Simulation summary

## chalcopyrite copper aluminum telluride
HSE06 results
theoretical minimum direct band gap: 2.127 eV
expt.: band gap 2.06 eV